First-principles data

When ordered LiGaSe₀.₅Te₁.₅ in C2 is calculated with MACE-MPA-0+D3(BJ) (machine-learned potential), the formation energy from the elements is -0.67 eV atom⁻¹.
When InGaNAs in Cm is calculated with PET-OMAD-S (machine-learned potential), the formation energy from the elements is 0.01 eV atom⁻¹.
We ran hybrid DFT (HSE06) on Ta₄GaB in P4/mcc (remark: doubtful: it includes the strain energy of another functional's geometry) and found that its formation energy from the elements is -0.54 eV atom⁻¹.
When Mg2FeTaO6 in R3 is calculated with r²SCAN+rVV10 (remark: not the ground state; doubtful: it includes the strain energy of another functional's geometry), the formation energy from the elements is -2.75 eV atom⁻¹.
When HgIn₄As₄Se in R3m is calculated with hybrid DFT (HSE06), the formation energy from the elements is -0.36 eV atom⁻¹.
We ran MS2 on Ga₄Al₂PAs₅ in R3 (remark: doubtful: it includes the strain energy of another functional's geometry) and found that its formation energy from the elements is -0.43 eV atom⁻¹.
When HfFeNiSi₂ in I4̄m2 is calculated with PET-OMat-S (machine-learned potential), the formation energy from the elements is -0.68 eV atom⁻¹.
We ran DFT (PBEsol) on La₃YSn₄ in Cm and found that its formation energy from the elements is -0.83 eV atom⁻¹.
We ran r²SCAN+SOC on Au₃Ga₂Al in Pmmn (remark: doubtful: it includes the strain energy of another functional's geometry) and found that its formation energy from the elements is -0.26 eV atom⁻¹.
When ordered Rb₃.₅K₀.₅HClBr₂ in Cm is calculated with DFT (PBEsol), the formation energy from the elements is -1.46 eV atom⁻¹.
We ran DFT (r2SCAN) on Ca₂Ag₃Au₅P₄ in Pm and found that its formation energy from the elements is -0.36 eV atom⁻¹.
We ran SevenNet-0 (machine-learned potential) on Hf₃PTe₃ in P2₁/m and found that its formation energy from the elements is -1.02 eV atom⁻¹.
When CdPSe2S in C2/m is calculated with TM (remark: doubtful: it includes the strain energy of another functional's geometry), the formation energy from the elements is -0.38 eV atom⁻¹.
When ZrSnS₂Se₂ in Pmn2₁ is calculated with MS-B86bl (remark: doubtful: it includes the strain energy of another functional's geometry), the formation energy from the elements is -0.81 eV atom⁻¹.
We ran DFT (PBEsol) on Yb₂AgAuIn₄ in Amm2 (remark: doubtful: two programs disagree under PBEsol) and found that its formation energy from the elements is -0.47 eV atom⁻¹.
When ordered AgCl₀.₅Br₀.₅ in Fmm2 is calculated with LAK (remark: doubtful: it includes the strain energy of another functional's geometry), the formation energy from the elements is -0.71 eV atom⁻¹.
We ran vdW-DF2 on Zr2ZnIn in Pmmm (remark: doubtful: it includes the strain energy of another functional's geometry) and found that its formation energy from the elements is -0.12 eV atom⁻¹.
When silver chloride (AgCl) in R3m is calculated with PET-MAD-S 1.6 (machine-learned potential), the formation energy from the elements is -0.59 eV atom⁻¹. Experimentally, AgCl (Fm-3m) has a formation enthalpy of -127 kJ/mol, or -0.6581 eV/atom (298.15 K).
We ran SOGGA on LaY2Ga3N6 in C2 and found that its formation energy from the elements is -1.04 eV atom⁻¹.
We ran r²SCAN+rVV10 on Ni₃Co in P6₃/mmc (remark: doubtful: it includes the strain energy of another functional's geometry) and found that its formation energy from the elements is 0.02 eV atom⁻¹.
We ran PET-OMat-S (machine-learned potential) on ordered SrAl₀.₂₅In₀.₇₅ in Pm and found that its formation energy from the elements is -0.26 eV atom⁻¹.
When Cs₃IrF₆ in C2/m is calculated with DFT (PBEsol), the formation energy from the elements is -2.26 eV atom⁻¹.
When Au8Ag3In2 in Cmmm is calculated with TM (remark: doubtful: it includes the strain energy of another functional's geometry), the formation energy from the elements is 0.02 eV atom⁻¹.
We ran DFT (r2SCAN) on ordered Hf₂.₅Zr₀.₅Fe₄In in C2/m and found that its formation energy from the elements is 0.03 eV atom⁻¹.